crystal & system & functional & a-axis length [Å] & lattice parameter b [Å] & c-axis lattice parameter [Å] & average distance from the impurity site to the 11 nearest atoms [Å] & volumetric strain based on volume per atom [%] \\
\hline
eta2-AlCu & gallium substitutional on copper (site 2 of 3), 6.67% Ga doping & DFT-r2SCAN & 11.96 & 4.082 & 6.908 & 2.631 & 1.478 \\